DFT results

Task: estimate the GGA-PBEsol result for a free-standing 2D crystal of WMoO₆ (-2% biaxial strain in its plane) (remark: doubtful).
Answer: electron affinity 7.93 eV

Q: What does GGA-PBEsol give for a free-standing 2D crystal of VReSe₂S₂ (+0.5% uniaxial strain in its plane, at right angles to a shortest lattice vector) (remark: doubtful)?
A: The electron affinity is 4.39 eV.

Q: What does HSE06@PBE give for a free-standing 2D crystal of WSeTe (remark: doubtful)?
A: The electron affinity is 3.51 eV.

Q: What does HSE give for a free-standing 2D crystal of GeSe?
A: The electron affinity is 3.17 eV.

Task: estimate the HSE06@PBE result for a free-standing 2D crystal of GeBi₂Te₄ (+0.8% biaxial strain in its plane) (remark: doubtful).
Answer: electron affinity 4.71 eV

Task: estimate the HSE06@PBE result for a free-standing 2D crystal of Ge₂SSe (-2% biaxial strain in its plane).
Answer: electron affinity 3.00 eV

Task: estimate the r2SCAN+D3(BJ) result for a free-standing 2D crystal of SiP.
Answer: electron affinity 3.85 eV

Q: What does HSE give for a free-standing 2D crystal of BSb (+2.4% biaxial strain in its plane)?
A: The electron affinity is 4.20 eV.

Q: What does LDA give for a sheet of Sb2Se2Te (+3% biaxial strain in its plane) (remark: doubtful)?
A: The electron affinity is 5.32 eV.

Q: What does GGA-PBEsol give for a sheet of PbBi2Se4?
A: The electron affinity is 5.10 eV.

Q: What does revPBE give for a free-standing 2D crystal of WTe₂?
A: The electron affinity is 3.58 eV.

Q: What does GGA-PBE give for a free-standing 2D crystal of HfS₂ (+3% uniaxial strain in its plane, at right angles to a shortest lattice vector)?
A: The electron affinity is 5.02 eV.

Q: What does GGA-PBEsol give for a free-standing 2D crystal of Zn₂In₂O₅?
A: The electron affinity is 6.61 eV.

Task: estimate the WC result for a free-standing 2D crystal of AsSbSeTe₂ (remark: doubtful).
Answer: electron affinity 4.21 eV

Q: What does r²SCAN give for a free-standing 2D crystal of MoTe₄Br (+2% uniaxial strain in its plane, at right angles to a shortest lattice vector)?
A: The electron affinity is 3.98 eV.

Task: estimate the GGA-PBEsol result for a free-standing 2D crystal of In₂TeSe (-3% biaxial strain in its plane) (remark: doubtful).
Answer: electron affinity 4.13 eV

Q: What does HSE06@PBE give for a free-standing 2D crystal of H₂CdO₂ (-1% biaxial strain in its plane)?
A: The electron affinity is 1.79 eV.

Q: What does PBE0@PBE give for a sheet of GaAlTe2 (+1.6% biaxial strain in its plane) (remark: doubtful)?
A: The electron affinity is 3.13 eV.

Task: estimate the PBEsol+D3(BJ) result for a free-standing 2D crystal of GaTe (+3% uniaxial strain in its plane, at right angles to a shortest lattice vector, other dimensions held).
Answer: electron affinity 3.70 eV

Task: estimate the GGA-PBEsol result for a sheet of WSSe (-1.2% biaxial strain in its plane) (remark: doubtful).
Answer: electron affinity 3.99 eV

Q: What does GGA-PBE give for a free-standing 2D crystal of H₂ZnO₂ (+0.5% biaxial strain in its plane)?
A: The electron affinity is 1.56 eV.

Task: estimate the GGA-PBEsol result for a free-standing 2D crystal of CdCl₂ (+2% uniaxial strain in its plane, at right angles to a shortest lattice vector).
Answer: electron affinity 3.95 eV

Q: What does LDA give for a sheet of GeSb2Se4 (remark: doubtful)?
A: The electron affinity is 5.65 eV.

Q: What does AM05 give for a sheet of ZrSn3S7Se?
A: The electron affinity is 5.86 eV.